Relaxed structures from a DFT study of atomic O adsorbed on Mo(321) precovered with 6.3 Br per nm²

They can include metastable forms and reference structures, such as a clean host or a free molecule. Learned potentials proposed many of the starting structures, and made any amorphous part.

A slab (Br7Mo66O), relaxed in rev-vdW-DF2 with the first 30 atoms held:
74
Lattice="9.9571 0 0 -1.9914 11.1768 0 0 0 25" pbc="T T F"
Mo 0 0 6
Mo 7.966 1.863 6
Mo 5.974 3.726 6
Mo 3.983 5.588 6
Mo 1.991 7.451 6
Mo 0 9.314 6
Mo 2.987 0.532 6.841
Mo 0.996 2.395 6.841
Mo 8.961 4.258 6.841
Mo 6.97 6.121 6.841
Mo 4.978 7.983 6.841
Mo 2.987 9.846 6.841
Mo 5.974 1.065 7.683
Mo 3.983 2.927 7.683
Mo 1.991 4.79 7.683
Mo 0 6.653 7.683
Mo 7.966 8.516 7.683
Mo 5.974 10.379 7.683
Mo 8.961 1.597 8.525
Mo 6.97 3.46 8.525
Mo 4.978 5.322 8.525
Mo 2.987 7.185 8.525
Mo 0.996 9.048 8.525
Mo -0.996 10.911 8.525
Mo 3.983 0.266 9.366
Mo 1.991 2.129 9.366
Mo 0 3.992 9.366
Mo 7.966 5.854 9.366
Mo 5.974 7.717 9.366
Mo 3.983 9.58 9.366
Mo 6.997 0.796 10.214
Mo 4.997 2.649 10.218
Mo 3.003 4.543 10.202
Mo 1.013 6.407 10.204
Mo -0.978 8.251 10.212
Mo 6.998 10.121 10.233
Mo 6.012 5.031 11.022
Mo 0.051 1.323 11.068
Mo 8.004 3.171 11.064
Mo 4.007 6.897 11.07
Mo 2.024 8.758 11.085
Mo 0.054 10.625 11.067
Mo 5.008 9.305 11.842
Mo 3.022 1.879 11.858
Mo 1.002 3.736 11.855
Mo -0.982 5.606 11.875
Mo 6.974 7.444 11.913
Mo 3.015 11.162 11.927
Mo 4.043 4.169 12.735
Mo 7.982 9.814 12.727
Mo 7.999 0.465 12.792
Mo 5.993 2.343 12.755
Mo 2.027 6.047 12.782
Mo -0.017 7.951 12.79
Mo 1.062 1.071 13.481
Mo 9.003 3.011 13.482
Mo 6.928 4.756 13.498
Mo 4.99 6.62 13.452
Mo 1.004 10.566 13.514
Mo 3.004 8.51 13.591
Mo 2.131 3.506 14.235
Mo -0.175 5.334 14.266
Mo 7.911 7.167 14.302
Mo 5.863 9.015 14.32
Mo 4.052 10.792 14.28
Mo 4.003 1.619 14.466
O 1.725 5.434 14.782
Br 9.107 1.208 15.347
Br 0.931 8.677 15.268
Br 4.203 7.403 15.83
Br 7.784 5.075 16.055
Br 7.519 8.8 16.343
Br 5.488 0.659 16.503
Br 2.881 2.816 16.574

A slab (Br7Mo66O), relaxed in rev-vdW-DF2 with the first 30 atoms held:
74
Lattice="9.9571 0 0 -1.9914 11.1768 0 0 0 25" pbc="T T F"
Mo 0 0 6
Mo 7.966 1.863 6
Mo 5.974 3.726 6
Mo 3.983 5.588 6
Mo 1.991 7.451 6
Mo 0 9.314 6
Mo 2.987 0.532 6.841
Mo 0.996 2.395 6.841
Mo 8.961 4.258 6.841
Mo 6.97 6.121 6.841
Mo 4.978 7.983 6.841
Mo 2.987 9.846 6.841
Mo 5.974 1.065 7.683
Mo 3.983 2.927 7.683
Mo 1.991 4.79 7.683
Mo 0 6.653 7.683
Mo 7.966 8.516 7.683
Mo 5.974 10.379 7.683
Mo 8.961 1.597 8.525
Mo 6.97 3.46 8.525
Mo 4.978 5.322 8.525
Mo 2.987 7.185 8.525
Mo 0.996 9.048 8.525
Mo -0.996 10.911 8.525
Mo 3.983 0.266 9.366
Mo 1.991 2.129 9.366
Mo 0 3.992 9.366
Mo 7.966 5.854 9.366
Mo 5.974 7.717 9.366
Mo 3.983 9.58 9.366
Mo 6.987 0.795 10.23
Mo 4.995 2.666 10.202
Mo 3.002 4.533 10.225
Mo 1.012 6.388 10.2
Mo -0.979 8.257 10.236
Mo 6.994 10.103 10.199
Mo 7.991 3.172 11.032
Mo 0.04 1.311 11.066
Mo 6.008 5.033 11.065
Mo 4.014 6.911 11.072
Mo 2.039 8.769 11.078
Mo 0.034 10.632 11.052
Mo 4.999 0.009 11.842
Mo 1.001 3.748 11.85
Mo 6.993 7.426 11.843
Mo 3.007 1.843 11.92
Mo -0.977 5.572 11.91
Mo 5.033 9.292 11.913
Mo 7.994 0.51 12.714
Mo 4.004 4.187 12.715
Mo 0.034 7.917 12.72
Mo 5.97 2.339 12.777
Mo 1.995 6.06 12.791
Mo 7.997 9.804 12.836
Mo 1.018 1.175 13.497
Mo 8.972 2.938 13.486
Mo 6.975 4.758 13.469
Mo 3.024 8.644 13.489
Mo 4.99 6.606 13.569
Mo 1.009 10.372 13.564
Mo 4.026 1.587 14.322
Mo 1.926 3.441 14.331
Mo 0.006 5.285 14.308
Mo 7.871 7.175 14.288
Mo 6.046 8.984 14.278
Mo 3.947 10.896 14.318
O -0.869 10.576 14.398
Br 2.949 6.81 15.29
Br 6.253 5.634 15.849
Br -0.211 3.251 16.073
Br 1.947 10.773 16.141
Br 3.56 3.16 16.35
Br -0.376 7.058 16.252
Br 5.618 10.417 16.342

A slab (Br7Mo66O), relaxed in rev-vdW-DF2 with the first 30 atoms held:
74
Lattice="9.9571 0 0 -1.9914 11.1768 0 0 0 25" pbc="T T F"
Mo 0 0 6
Mo 7.966 1.863 6
Mo 5.974 3.726 6
Mo 3.983 5.588 6
Mo 1.991 7.451 6
Mo 0 9.314 6
Mo 2.987 0.532 6.841
Mo 0.996 2.395 6.841
Mo 8.961 4.258 6.841
Mo 6.97 6.121 6.841
Mo 4.978 7.983 6.841
Mo 2.987 9.846 6.841
Mo 5.974 1.065 7.683
Mo 3.983 2.927 7.683
Mo 1.991 4.79 7.683
Mo 0 6.653 7.683
Mo 7.966 8.516 7.683
Mo 5.974 10.379 7.683
Mo 8.961 1.597 8.525
Mo 6.97 3.46 8.525
Mo 4.978 5.322 8.525
Mo 2.987 7.185 8.525
Mo 0.996 9.048 8.525
Mo -0.996 10.911 8.525
Mo 3.983 0.266 9.366
Mo 1.991 2.129 9.366
Mo 0 3.992 9.366
Mo 7.966 5.854 9.366
Mo 5.974 7.717 9.366
Mo 3.983 9.58 9.366
Mo 6.994 0.806 10.23
Mo 5.006 2.664 10.215
Mo 3.003 4.516 10.222
Mo 1.014 6.396 10.204
Mo -0.989 8.267 10.222
Mo 6.985 10.115 10.209
Mo 4.004 6.897 11.022
Mo 0.048 1.314 11.061
Mo 8.013 3.188 11.074
Mo 6.009 5.033 11.059
Mo 2.016 8.771 11.062
Mo 0.026 10.636 11.072
Mo 6.956 7.462 11.846
Mo 3.008 11.174 11.847
Mo 3.024 1.837 11.906
Mo 1.017 3.759 11.878
Mo -0.991 5.594 11.883
Mo 4.992 9.302 11.907
Mo 7.985 0.498 12.724
Mo 3.998 4.221 12.747
Mo -0.005 7.902 12.714
Mo 6.003 2.334 12.788
Mo 1.978 6.083 12.754
Mo 7.95 9.786 12.807
Mo 2.982 8.492 13.444
Mo 1.003 1.214 13.486
Mo 9.002 2.93 13.469
Mo 7.023 4.909 13.495
Mo 4.982 6.646 13.482
Mo 0.988 10.367 13.58
Mo 4.019 1.523 14.296
Mo 7.915 7.122 14.348
Mo 5.938 9.035 14.292
Mo 3.882 10.882 14.289
Mo 2.046 3.458 14.415
Mo 0.069 5.368 14.395
Br 7.085 3.073 15.336
Br -1.069 10.557 15.284
O 1.195 4.541 15.726
Br 2.21 9.315 15.817
Br 5.676 7.024 16.038
Br 5.539 10.694 16.307
Br 3.4 2.498 16.543
Br -0.649 6.839 16.475

A slab (Br7Mo66O), relaxed in rev-vdW-DF2 with the first 30 atoms held:
74
Lattice="9.9571 0 0 -1.9914 11.1768 0 0 0 25" pbc="T T F"
Mo 0 0 6
Mo 7.966 1.863 6
Mo 5.974 3.726 6
Mo 3.983 5.588 6
Mo 1.991 7.451 6
Mo 0 9.314 6
Mo 2.987 0.532 6.841
Mo 0.996 2.395 6.841
Mo 8.961 4.258 6.841
Mo 6.97 6.121 6.841
Mo 4.978 7.983 6.841
Mo 2.987 9.846 6.841
Mo 5.974 1.065 7.683
Mo 3.983 2.927 7.683
Mo 1.991 4.79 7.683
Mo 0 6.653 7.683
Mo 7.966 8.516 7.683
Mo 5.974 10.379 7.683
Mo 8.961 1.597 8.525
Mo 6.97 3.46 8.525
Mo 4.978 5.322 8.525
Mo 2.987 7.185 8.525
Mo 0.996 9.048 8.525
Mo -0.996 10.911 8.525
Mo 3.983 0.266 9.366
Mo 1.991 2.129 9.366
Mo 0 3.992 9.366
Mo 7.966 5.854 9.366
Mo 5.974 7.717 9.366
Mo 3.983 9.58 9.366
Mo 6.992 0.805 10.235
Mo 5 2.656 10.201
Mo 3.007 4.52 10.219
Mo 1.016 6.393 10.193
Mo -0.989 8.257 10.231
Mo 6.987 10.111 10.209
Mo 4.011 6.906 11.031
Mo 0.041 1.309 11.089
Mo 8.003 3.183 11.065
Mo 6.018 5.033 11.054
Mo 2.027 8.768 11.067
Mo 0.023 10.639 11.068
Mo 1.028 3.727 11.841
Mo 6.97 7.456 11.847
Mo 3.008 11.17 11.849
Mo 3.023 1.848 11.93
Mo -0.961 5.559 11.909
Mo 5.003 9.3 11.91
Mo 7.98 0.471 12.733
Mo 4.02 4.268 12.717
Mo 0.028 7.87 12.7
Mo 5.986 2.331 12.779
Mo 2.021 6.074 12.757
Mo 7.984 9.789 12.86
Mo 1.031 1.145 13.539
Mo 8.966 2.906 13.549
Mo 7.003 4.928 13.477
Mo 4.99 6.659 13.5
Mo 2.982 8.507 13.475
Mo 0.976 10.37 13.562
Mo 4.055 1.541 14.296
Mo 1.988 3.535 14.297
Mo 0.094 5.287 14.288
Mo 5.991 9 14.295
Mo 3.844 10.881 14.298
Mo 7.904 7.125 14.353
O -0.865 10.51 14.425
Br 6.909 3.104 15.271
Br 0.232 2.185 15.891
Br 2.129 9.368 15.853
Br 5.74 7.017 16.088
Br 5.616 10.697 16.245
Br 3.603 3.02 16.362
Br -0.501 6.567 16.423

A slab (Br7Mo66O), relaxed in rev-vdW-DF2 with the first 30 atoms held:
74
Lattice="9.9571 0 0 -1.9914 11.1768 0 0 0 25" pbc="T T F"
Mo 0 0 6
Mo 7.966 1.863 6
Mo 5.974 3.726 6
Mo 3.983 5.588 6
Mo 1.991 7.451 6
Mo 0 9.314 6
Mo 2.987 0.532 6.841
Mo 0.996 2.395 6.841
Mo 8.961 4.258 6.841
Mo 6.97 6.121 6.841
Mo 4.978 7.983 6.841
Mo 2.987 9.846 6.841
Mo 5.974 1.065 7.683
Mo 3.983 2.927 7.683
Mo 1.991 4.79 7.683
Mo 0 6.653 7.683
Mo 7.966 8.516 7.683
Mo 5.974 10.379 7.683
Mo 8.961 1.597 8.525
Mo 6.97 3.46 8.525
Mo 4.978 5.322 8.525
Mo 2.987 7.185 8.525
Mo 0.996 9.048 8.525
Mo -0.996 10.911 8.525
Mo 3.983 0.266 9.366
Mo 1.991 2.129 9.366
Mo 0 3.992 9.366
Mo 7.966 5.854 9.366
Mo 5.974 7.717 9.366
Mo 3.983 9.58 9.366
Mo 6.989 0.807 10.205
Mo 4.99 2.676 10.224
Mo 3.003 4.526 10.208
Mo 1.02 6.395 10.227
Mo -0.969 8.247 10.205
Mo 6.986 10.111 10.234
Mo 0.017 1.309 11.028
Mo 7.992 3.173 11.065
Mo 6.002 5.049 11.072
Mo 4.032 6.903 11.057
Mo 2.035 8.779 11.074
Mo 0.038 10.625 11.059
Mo 2.978 1.872 11.841
Mo -0.969 5.574 11.844
Mo 4.99 0.004 11.898
Mo 1.007 3.712 11.907
Mo 7.006 7.439 11.904
Mo 4.998 9.35 11.877
Mo 5.98 2.328 12.709
Mo 2.018 6.083 12.718
Mo 7.987 9.815 12.718
Mo 7.941 0.467 12.81
Mo 3.963 4.202 12.797
Mo 0.04 7.914 12.78
Mo 0.994 1.058 13.478
Mo 8.955 2.905 13.459
Mo 4.977 6.821 13.474
Mo 3.032 8.53 13.481
Mo 1.03 10.494 13.49
Mo 6.964 4.765 13.568
Mo 3.891 1.559 14.309
Mo 1.975 3.429 14.301
Mo -0.078 5.288 14.28
Mo 7.998 7.136 14.306
Mo 5.981 9.009 14.417
Mo 4.038 10.943 14.405
Br 4.918 4.994 15.266
Br 1.045 8.644 15.307
O 7.327 8.221 15.665
Br 8.216 3.79 15.83
Br 1.728 1.402 16.052
Br 5.431 1.498 16.348
Br 1.594 5.102 16.304
Br 4.776 9.65 16.579
